First-principles data

When the gas-phase dissociative ionization e⁻ + SiCpCl2 → SiCpCl⁺ + Cl + 2 e⁻ is calculated with r2SCAN-D4//ωB97X-D3(BJ) (remark: not checked against measurements), the 0 K thermochemical limit for the reaction is 10.62 eV.

We ran B2GP-PLYP-D3(BJ)//ωB97X-D3(BJ) on the gas-phase dissociative electron attachment e⁻ + mmp → CH3OCH2C(CH3)2 + O⁻ (parent molecule: 1-methoxy-2-methyl-2-propoxyl radical) (remark: not checked against measurements) and found that its 0 K thermochemical limit for the reaction is 2.45 eV.

We ran ωB97M-V//ωB97X-D3(BJ) on the gas-phase ion-pair formation e⁻ + InH2(NHMe) → InH(NHMe)⁺ + H⁻ + e⁻ (remark: not checked against measurements) and found that its 0 K thermochemical limit for the reaction is 8.85 eV.

We ran r2SCAN-D4//ωB97X-D3(BJ) on the gas-phase dissociative electron attachment e⁻ + Hf(NEtMe)3 → Hf(NEtMe)2 + NEtMe⁻ (remark: not checked against measurements) and found that its 0 K thermochemical limit for the reaction is 3.57 eV.

When the gas-phase dissociative ionization e⁻ + SbCl2 → SbCl⁺ + Cl + 2 e⁻ is calculated with ωB97M-V//ωB97X-D3(BJ) (remark: not checked against measurements), the 0 K thermochemical limit for the reaction is 11.58 eV.

When the electron-induced ion-pair dissociation of gaseous IrBr(CO)2 into CO⁺ and IrBr(CO)⁻ is calculated with B2GP-PLYP-D3(BJ)//ωB97X-D3(BJ) (remark: not checked against measurements), the 0 K thermochemical limit for the reaction is 13.35 eV.

We ran PBE0-D3(BJ)//ωB97X-D3(BJ) on the reaction TaHF(g) + e⁻ → TaH⁺(g) + F⁻(g) + e⁻ (remark: not checked against measurements; a ground state's spin is unsure) and found that its 0 K thermochemical limit for the reaction is 10.35 eV.

When the reaction H3PO3(g) + e⁻ → PO(OH)2⁺(g) + H⁻(g) + e⁻ (parent molecule: phosphonic acid) is calculated with ωB97M-V//ωB97X-D3(BJ) (remark: not checked against measurements), the 0 K thermochemical limit for the reaction is 11.18 eV.